DFT results

Crystal, Symmetry, Case, Theory, Remark, Result
monoclinic Au1 Pd1, Cm, -, r2SCAN meta-GGA, -, mean density of states in a window of roughly ±0.4 eV centred on E_F 0.871 states/eV per atom; maximum zone-centre phonon frequency ω_max of the modelled cell 183.5 1/cm; ΔE_mix vs. P63/mmc Pd and P63/mmc Au -97.59 meV per atom
Cr3MnSn2, P4mm, -, HSE06 hybrid DFT, -, mean density of states in a window of roughly ±0.4 eV centred on E_F 0.615 states/eV per atom
rhombohedral Co1 La1 Ni1 Se6 Y1, R3, -, r2SCAN meta-GGA, -, "mean density of states in a window of roughly ±0.4 eV centred on E_F 0.493 states/eV per atom; maximum zone-centre phonon frequency ω_max of the modelled cell 212.9 1/cm; E_mix (ref. La₂CoNiSe₆ and Y₂CoNiSe₆, both R3̄) 8.856 meV per atom"
orthorhombic B4 Ba2 Co1 Ir2 Rh1, C222, -, vdW-DF-cx, -, "mean density of states in a window of roughly ±0.4 eV centred on E_F 0.322 states/eV per atom; E_mix (ref. BaIrRhB₂ and BaIrCoB₂, both I4̄m2) 4.141 meV per atom"
trigonal Al2 In1 Pt9, P3̄m1, -, SCAN+rVV10, -, mean density of states in a window of roughly ±0.4 eV centred on E_F 0.507 states/eV per atom
monoclinic F8 In1 Pt2, C2/m, +2% biaxial strain in the (010) plane, MS-B86bl, -, mean density of states in a window of roughly ±0.4 eV centred on E_F 0.224 states/eV per atom
orthorhombic Co1 Gd2 Ir5 Pt4, Immm, -, DFT (PBEsol), -, mean density of states in a window of roughly ±0.4 eV centred on E_F 0.913 states/eV per atom; spin polarization ratio near the Fermi energy -15.81 %; Voigt–Reuss–Hill shear modulus 95.19 GPa; Young's modulus (Voigt–Reuss–Hill average) 250.5 GPa; maximum zone-centre phonon frequency ω_max of the modelled cell 265.2 1/cm; highest spin magnetic moment among all atomic sites 6.939 μ_B
W3TaSi2C6, P3m1, -, DFT-LDA, -, mean density of states in a window of roughly ±0.4 eV centred on E_F 0.459 states/eV per atom
trigonal C1 N5 Ti5 V1, P3m1, -, DFT-LDA, -, mean density of states in a window of roughly ±0.4 eV centred on E_F 0.449 states/eV per atom
tetragonal Al3 Ge3 Nb2 Ni4, I4/mmm, -, r²SCAN+rVV10, -, mean density of states in a window of roughly ±0.4 eV centred on E_F 0.317 states/eV per atom
HgSb2, P-3m1, -, AM05, -, mean density of states in a window of roughly ±0.4 eV centred on E_F 0.359 states/eV per atom
tetragonal La1 Nb2 Ru3, P4/mmm, -, r2SCAN meta-GGA, -, mean density of states in a window of roughly ±0.4 eV centred on E_F 0.602 states/eV per atom
La3Y3Zn3AlGa2, Imm2, -, DFT (PBEsol), -, mean density of states in a window of roughly ±0.4 eV centred on E_F 0.790 states/eV per atom
B2 RhAl, -, -, r2SCAN meta-GGA, -, mean density of states in a window of roughly ±0.4 eV centred on E_F 0.309 states/eV per atom
Hf8Rh2AgAu, I4/mmm, -, HSE06 hybrid DFT, -, mean density of states in a window of roughly ±0.4 eV centred on E_F 0.446 states/eV per atom
monoclinic Bi6 Ca1 In3 Sr2, C2/m, -, r2SCAN meta-GGA, -, mean density of states in a window of roughly ±0.4 eV centred on E_F 0.426 states/eV per atom
cubic Ni1 Pd3 Si8, Pm3̄m, -, MS-B86bl, doubtful, mean density of states in a window of roughly ±0.4 eV centred on E_F 0.310 states/eV per atom
Zr2NiAl8, P4/mmm, -, HSEsol, -, mean density of states in a window of roughly ±0.4 eV centred on E_F 0.307 states/eV per atom
orthorhombic Pd1 Si2 Ta2, Immm, -, r2SCAN meta-GGA, -, mean density of states in a window of roughly ±0.4 eV centred on E_F 0.284 states/eV per atom; maximum zone-centre phonon frequency ω_max of the modelled cell 503.9 1/cm
tetragonal ordered ZrHf₀.₇₅Ti₀.₂₅Ge, I4̄2m, on the lattice of Zr4TiNb3Ge4, DFT (PBEsol), -, mean density of states in a window of roughly ±0.4 eV centred on E_F 0.671 states/eV per atom
TaPd2, C2/m, -, mBEEF, -, mean density of states in a window of roughly ±0.4 eV centred on E_F 0.556 states/eV per atom
tetragonal Ir2 Mn1 Ru1 V2, I4mm, -, MGGAC, -, mean density of states in a window of roughly ±0.4 eV centred on E_F 0.765 states/eV per atom; spin polarization ratio near the Fermi energy 52.82 %; highest spin magnetic moment among all atomic sites 3.873 μ_B
WMo2, Fmmm, -, rev-vdW-DF2, -, mean density of states in a window of roughly ±0.4 eV centred on E_F 0.608 states/eV per atom
monoclinic Co5 Ge1, P2/m, -, PBEsol+SOC, -, mean density of states in a window of roughly ±0.4 eV centred on E_F 1.307 states/eV per atom; highest spin magnetic moment among all atomic sites 1.422 μ_B; magnitude of the largest atomic orbital magnetic moment 0.063 μ_B
Ta6C5, C2/m, -, WC, -, mean density of states in a window of roughly ±0.4 eV centred on E_F 0.322 states/eV per atom
HfRh3, R-3m, -, r²SCAN+SOC, -, mean density of states in a window of roughly ±0.4 eV centred on E_F 0.848 states/eV per atom
In5Ga2As3Bi4, R3m, -, r2SCAN meta-GGA, -, mean density of states in a window of roughly ±0.4 eV centred on E_F 0.106 states/eV per atom
hexagonal C2 Mo1 N4 Zr5, P6̄m2, -, OFR2, -, mean density of states in a window of roughly ±0.4 eV centred on E_F 0.360 states/eV per atom
tetragonal Mg1 Si2 Y3, P4/mmm, -, r2SCAN meta-GGA, -, mean density of states in a window of roughly ±0.4 eV centred on E_F 0.776 states/eV per atom; maximum zone-centre phonon frequency ω_max of the modelled cell 237.1 1/cm
tetragonal Cd1 In1 Ir4 Si2 Sr4, I4mm, -, r2SCAN meta-GGA, -, mean density of states in a window of roughly ±0.4 eV centred on E_F 0.375 states/eV per atom
Ag2In4Ni2Bi3Sb, C2, -, r²SCAN+rVV10, -, mean density of states in a window of roughly ±0.4 eV centred on E_F 0.442 states/eV per atom
orthorhombic Au4 Mn1 Ti1, Cmmm, -, r²SCAN+rVV10, -, "mean density of states in a window of roughly ±0.4 eV centred on E_F 0.373 states/eV per atom; spin polarization ratio near the Fermi energy 19.64 %; highest spin magnetic moment among all atomic sites 4.324 μ_B; E_mix (ref. MnAu₂ and TiAu₂, both I4/mmm) -8.281 meV per atom"